HSE06+D3(BJ) predicts that C$_{10}$H$_6$Tl$_2$F$_4$N$_4$ [C2/m, monoclinic] (remark: doubtful) has a direction-averaged hole mass m$_h$ (harmonic mean) of 2.604 m0.
AK13 gives Mo2 O8 Zr1 [P$\bar{3}$m1, trigonal] (-1% [1$\bar{1}$00] uniaxial strain) (remark: doubtful) a direction-averaged hole mass m$_h$ (harmonic mean) of 5.372 m0.
GGA-PBEsol gives Al4 P4 S1 Zn1 [R3m, rhombohedral] a direction-averaged hole mass m$_h$ (harmonic mean) of 0.435 m0.
rVV10 gives Ca2CdZnO2S2 [P3m1] a direction-averaged hole mass m$_h$ (harmonic mean) of 0.582 m0, a Hill-averaged shear modulus G$_H$ of 31.24 GPa, a VRH Young's modulus of 81.68 GPa, a single-crystal elastic constant C11 of 118.0 GPa and a single-crystal elastic constant C12 of 51.17 GPa.
GGA-PBEsol gives Cl6 Sn1 Tl2 [Fm$\bar{3}$m, cubic] (under biaxial strain of +1.5% in the (001) plane) (remark: doubtful) a direction-averaged hole mass m$_h$ (harmonic mean) of 1.439 m0.
r²SCAN gives Bi1 Cs4 O5 P1 [Cm, monoclinic] (remark: doubtful) a direction-averaged hole mass m$_h$ (harmonic mean) of 3.087 m0.
r²SCAN gives RbGeBiI6 [P312] a direction-averaged hole mass m$_h$ (harmonic mean) of 6.115 m0.
rVV10 predicts that C$_2$H$_{12}$Ga$_2$N$_2$ [P2$_1$/c, monoclinic] (remark: doubtful) has a direction-averaged hole mass m$_h$ (harmonic mean) of 2.243 m0.
DFT-LDA gives zincblende BeSe [F$\bar{4}$3m, cubic] (under biaxial strain of -2% in the (111) plane) a direction-averaged hole mass m$_h$ (harmonic mean) of 0.341 m0.
r²SCAN+D3(BJ) predicts that NaLiNb2S4 [P-3m1] has a direction-averaged hole mass m$_h$ (harmonic mean) of 0.579 m0.
GGA-PBEsol predicts that rhodochrosite (MnCO3) (uniaxial [0001] strain of -2%) (remark: doubtful) has a direction-averaged hole mass m$_h$ (harmonic mean) of 3.076 m0.
GGA-PBEsol predicts that Ag2 Ca1 La2 S6 Sr1 [Pm, monoclinic] (remark: doubtful) has a direction-averaged hole mass m$_h$ (harmonic mean) of 1.057 m0.
GGA-PBEsol predicts that Be1 Cd5 Te6 [P3m1, trigonal] (under biaxial strain of -1.2% in the (11$\bar{2}$0) plane) has a direction-averaged hole mass m$_h$ (harmonic mean) of 0.221 m0, an E(ε) − E(0) of 2.096 meV atom⁻¹ and a mean biaxial stress (tension positive) of -0.812 GPa.
GGA-PBEsol predicts that CdHfO3 [R-3] (remark: doubtful) has a direction-averaged hole mass m$_h$ (harmonic mean) of 1.913 m0.
r²SCAN predicts that Ge1 O8 Sn1 Sr4 [Cmmm, orthorhombic] (remark: doubtful) has a direction-averaged hole mass m$_h$ (harmonic mean) of 1.488 m0.
rev-vdW-DF2 gives S3 Se1 W2 [Cm, monoclinic] (under biaxial strain of +2.4% in the (100) plane) a direction-averaged hole mass m$_h$ (harmonic mean) of 0.642 m0, an E(ε) − E(0) of 16.89 meV atom⁻¹ and a mean biaxial stress (tension positive) of 5.960 GPa.